SrLi2Al3 in P6/mmm; PBEsol; lowest optical-branch frequency at the BZ center (negative for an imaginary mode): 111.6 cm⁻¹
orthorhombic GaH<sub>4</sub>InNa<sub>2</sub> in Amm2; PET-OMat-S (machine-learned potential); lowest optical-branch frequency at the BZ center (negative for an imaginary mode): 46.78 cm⁻¹
monoclinic Ge<sub>2</sub>HfO<sub>8</sub>Pb in P2/m; PBEsol; lowest optical-branch frequency at the BZ center (negative for an imaginary mode): 77.99 cm⁻¹; lattice thermal conductivity (κ<sub>xx</sub> + κ<sub>yy</sub> + κ<sub>zz</sub>)/3 at 300 K: 9.912 W/mK; directionally averaged lattice thermal conductivity at 300 K without isotope scattering: 9.963 W/mK
Cd5S2Se3 in R3m, +1% biaxial strain in the (0001) plane; HSE06; lowest optical-branch frequency at the BZ center (negative for an imaginary mode): 27.11 cm⁻¹
MnCo2AuN in P4/mmm; PET-OMat-S (machine-learned potential); lowest optical-branch frequency at the BZ center (negative for an imaginary mode): 132.6 cm⁻¹
Ti5MoCo4 in P4/mmm; MACE-MPA-0 (machine-learned potential); lowest optical-branch frequency at the BZ center (negative for an imaginary mode): 55.59 cm⁻¹
trigonal GaInO<sub>6</sub>Sc<sub>2</sub> in P-3m1, at 1.5 GPa; PBEsol; lowest optical-branch frequency at the BZ center (negative for an imaginary mode): 68.95 cm⁻¹
tetragonal Ga<sub>2</sub>LiNaTe<sub>4</sub> in I-4; r2SCAN; lowest optical-branch frequency at the BZ center (negative for an imaginary mode): 41.44 cm⁻¹
Cu2HfAs2 in P-3m1; WC; lowest optical-branch frequency at the BZ center (negative for an imaginary mode): 87.03 cm⁻¹
trigonal ordered In<sub>0.5</sub>Ga<sub>0.5</sub>N in P3m1, -3% uniaxial strain along [0001]; r2SCAN; lowest optical-branch frequency at the BZ center (negative for an imaginary mode): 112.2 cm⁻¹
InGa2P2Sb in Cm; r2SCAN; lowest optical-branch frequency at the BZ center (negative for an imaginary mode): 65.98 cm⁻¹; lattice thermal conductivity (κ<sub>xx</sub> + κ<sub>yy</sub> + κ<sub>zz</sub>)/3 at 300 K: 24.44 W/mK; directionally averaged lattice thermal conductivity at 300 K without isotope scattering: 24.97 W/mK
SrAg2PbCl6 in R-3, -0.75% uniaxial strain along [1-100]; r2SCAN; lowest optical-branch frequency at the BZ center (negative for an imaginary mode): 37.51 cm⁻¹
orthorhombic HfO<sub>6</sub>Pb<sub>2</sub>Ti in Imm2, at 8 GPa; PBEsol; lowest optical-branch frequency at the BZ center (negative for an imaginary mode): 19.99 cm⁻¹
rutile stannic oxide in P4<sub>2</sub>/mnm, +1.5% biaxial strain in the (100) plane, other dimensions held; PET-MAD-S 1.6 (machine-learned potential); lowest optical-branch frequency at the BZ center (negative for an imaginary mode): 131.1 cm⁻¹
Si6CSn2Ge3 in C2, -1.6% biaxial strain in the (001) plane; r2SCAN; lowest optical-branch frequency at the BZ center (negative for an imaginary mode): 78.81 cm⁻¹
monoclinic O<sub>5</sub>Ru<sub>2</sub> in C2/m; PET-OMat-S (machine-learned potential); lowest optical-branch frequency at the BZ center (negative for an imaginary mode): 159.1 cm⁻¹